Calculated properties

[r2SCAN] amorphous In-Ga-Zn oxide (In:Ga:Zn = 1:2:1), 13 O atoms (those within 4 Å of the defect) at an O vacancy (charge 0; the missing O was bonded to 1 In, 1 Ga and 1 Zn; nearest metals Ga at 1.7 Å, Zn at 1.7 Å, In at 2.9 Å, Ga at 3.1 Å and Ga at 3.2 Å) (remark: not checked against measurements; a learned potential made the glass; includes a lasting rearrangement of the glass): mean initial-state O 1s binding-energy shift (relative to the same atoms without the defect) = 0.04 eV
[r2SCAN] amorphous In-Ga mixed oxide with a molar In-to-Ga ratio of 3:1, 18 non-hydroxyl O atoms (those within 4 Å of the defect) at an O vacancy holding two H (charge +2; as one H on metal and a hydroxyl; the missing O was bonded to 4 In; nearest metals In at 2.2 Å, In at 2.2 Å, In at 2.2 Å, In at 2.7 Å and In at 3.8 Å) (remark: not checked against measurements; a learned potential made the glass; without the cell's charged background, about 0.2 eV higher per unit of positive charge): mean initial-state O 1s binding-energy shift (relative to the same atoms without the defect) = 0.27 eV